Computed values

When an O atom (bonded to 1 In and 2 Ga; 2.62 Å from the defect) at interstitial H (charge -1; as H on metal; nearest metals In at 1.9 Å, In at 2.1 Å, Ga at 3.1 Å, Zn at 3.3 Å and Zn at 3.5 Å) in low-density amorphous InGaZnO₄ (5.24 g/cm³) is calculated with LAK on r2SCAN geometries (remark: such values missed their lab check; a learned potential made the glass; usually not the lowest form at this charge), the nuclear quadrupole coupling constant C_Q of ¹⁷O is 5.58 MHz. When tetragonal (P42/nmc) ZrO2 with Ag on 6.25% of the cation sites and compensating vacancies on 4.69% of the O sites (stress-free, one quasi-random Zr30Ag2O61 cell) is calculated with r2SCAN+rVV10, the average dynamical charge of Ag, Born (transverse) is 1.30 e, the average dynamical charge of Zr, Born (transverse) is 5.40 e and the average dynamical charge of O, Born (transverse) is -2.70 e. When an adlayer of cymene on Ru(10-11) (1.59 nm² cell, cymene: p-cymene) is calculated with rev-vdW-DF2 (remark: not checked against measurements; at best metastable in rev-vdW-DF2; a forced packing, past saturation), the coverage-averaged adsorption energy at 3.2/nm², per adsorbate, negative when stable is -0.27 eV and the coverage-averaged adsorption energy at 3.8/nm², per adsorbate, negative when stable is 0.98 eV. When gaseous MoH(CO)3 (name: tricarbonylhydridomolybdenum) is calculated with binary-encounter-Bethe (BEB) theory on Hartree-Fock orbitals with an ωB97M-V threshold (remark: not checked against measurements; Hartree-Fock's electronic state may differ from DFT's), the electron-impact total ionization cross section (TICS) at 70 eV is 13.0 Å², the electron-impact total ionization cross section (TICS) at 100 eV is 13.1 Å², the electron-impact total ionization cross section (TICS) at 200 eV is 10.9 Å², the electron-impact total ionization cross section (TICS) at 500 eV is 6.72 Å² and the electron-impact total ionization cross section (TICS) at 1000 eV is 4.16 Å². When gaseous TiClBr3 (name: tribromochlorotitanium) is calculated with ωB97X-D3(BJ), the Ti Hirshfeld charge is 0.33 e, the Cl Hirshfeld charge is -0.10 e and the Hirshfeld charge per Br atom is -0.07 e. We ran HSE06 on r2SCAN geometries on an O atom (bonded to 2 In and 2 Zn; 3.03 Å from the defect) at an O vacancy holding one H (charge -1; as H on metal; the missing O was bonded to 1 In, 1 Ga and 2 Zn; nearest metals Zn at 2.1 Å, In at 2.3 Å, Zn at 2.3 Å, Ga at 2.5 Å and Ga at 3.4 Å) in amorphous InGaZnO_x (In/Ga/Zn molar ratio 1/1/2) (remark: such values missed their lab check; a learned potential made the glass; metals trap two of the electrons, and in HSE06 such forms are almost never as stable as charge +1; includes a lasting rearrangement of the glass) and found that its nuclear quadrupole coupling constant C_Q of ¹⁷O is 1.90 MHz. We ran r2SCAN-D4/SMD//B3LYP-D4 on Ge–H bond oxidation in Ge(OH)₃-H by aqueous H₂O₂ (3 additional explicit waters, etchant concentration 1 mol L⁻¹, via a stepwise oxidation mechanism, not the lowest route located) (remark: this method missed its lab check; ωB97M-V's barriers for Ge and SiGe are far above those from measured etch rates) and found that its maximum Gibbs energy rise from the reactants or any minimum to a later transition state at 25 °C is 93.7 kJ mol⁻¹. When an F atom (in C2F3O2; bonded to C; one of 3 alike) of the adsorbed product of the step OH* + CF3COOH → O2CCF3* + H2O on OH-terminated m-ZrO₂(-111) (4.5 bridging OH nm⁻²) (coverage 0.75 × 10¹⁴ cm⁻²) is calculated with PBEsol ΔSCF on r2SCAN+rVV10 geometries (remark: its lab check passed, but had no case like this; the product may have lower forms), the F 1s binding energy (referenced to the vacuum level of the adsorbate-free surface, calibrated to one measured line) is 693.03 eV.